An O atom (neighbours Ga at 1.82 Å (which has 3 O), Zn at 1.89 Å (4 O), Zn at 1.94 Å (4 O); 2.87 Å from the defect) at interstitial H (charge -1; as H on metal; nearest metals Ga at 1.6 Å, Zn at 3.1 Å, Zn at 3.2 Å, Ga at 3.2 Å and Zn at 3.3 Å) in amorphous InGaZnO4 of low density (5.24 g/cm³) was studied in LAK on r2SCAN geometries (remark: such values missed their lab check; a learned potential made the glass; usually not the lowest form at this charge), where its C_Q (e²qQ/h) of ¹⁷O equals 3.98 MHz and its electric field gradient asymmetry parameter equals 0.29.